Calculations on Co2Pt8ZnCd in No. 139 (pressurized to 10 GPa) with PBEsol yield a lowest optical phonon at the zone centre (negative if imaginary) of 63.86 cm⁻¹.
With RS-DDH+SOC, we obtain for PbIn4P4Se in R3m (on the lattice of CdIn4P4Se) a calculated smallest direct gap of 1.174 eV.
With r2SCANh, we obtain for Ba2SrMg2As4 in C2/m a calculated band gap of 0.6 eV.
With evGW0@r2SCAN, we obtain for Mg5SSeTe3 in R3m (+1.6% uniaxial strain along [0001]) a calculated smallest direct gap of 3.134 eV.
Calculations on TlNbO4 in No. 13 with HSE06 yield a volume of 13 Å³/atom.
Calculations on Cs2TeCl4I2 in No. 139 with DD-RSH-CAM yield a calculated smallest direct gap of 3.399 eV.
With r²SCAN, we obtain for Ru3Zn in No. 139 a formation energy of 0.2 eV/atom.
With PBEsol+DMFT, we obtain for CoAlSi in No. 11 a largest lasting moment of a d shell in the paramagnet of 0.088 μB, a largest instantaneous moment of a d shell of 1.295 μB and a mass enhancement of the quasiparticles of 1.166.
With PBEsol, we obtain for Zr4NiPd in P4/mmm a density of states within about 0.2 eV of the Fermi level of 0.812 states/eV per atom, a shear modulus (Hill average) of 47.11 GPa, a Young's modulus (Hill average) of 126.4 GPa, an elastic constant C11 of 207.8 GPa, an elastic constant C12 of 87.76 GPa and an elastic constant C13 of 111.9 GPa.
Calculations on As3BN4 in No. 215 (in the unit cell of In3BN4) with SevenNet-0 (machine-learned potential) yield a lowest optical phonon at the zone centre (negative if imaginary) of -326.2 cm⁻¹.
With PBEsol, we obtain for HgMoO4 in C2/c (+2.4% biaxial strain in the (100) plane, other dimensions held) a lowest optical phonon at the zone centre (negative if imaginary) of 55.90 cm⁻¹, a mean electronic relative permittivity of 5.291 and a long-wavelength refractive index (mean over directions) of 2.300.
Calculations on CdIn2SiO6 in No. 146 (under biaxial strain of +2.25% in the (0001) plane, other dimensions fixed) with LDA yield a calculated smallest direct gap of 1.288 eV.
Calculations on KTaO3 in Pm-3m (+3.6% shear strain between [001] and [110]) with PBEsol (remark: without LO-TO splitting) yield a highest zone-center phonon frequency of 544 cm-1. In experiments on unstrained KTaO3 (cubic perovskite, Pm-3m), the highest zone-centre phonon is 838 cm⁻¹ (232 K, infrared reflectance).
Calculations on InSiTe3 in No. 162 with rVV10 yield a lowest optical phonon at the zone centre (negative if imaginary) of 26.09 cm⁻¹.
Calculations on Ag2CS3 in No. 11 with r2SCAN+D3(BJ) (remark: without LO-TO splitting) yield a highest zone-center phonon frequency of 931 cm-1.
With BEEF-vdW, we obtain for LaTi2Ni in No. 123 a lowest optical phonon at the zone centre (negative if imaginary) of 83.51 cm⁻¹.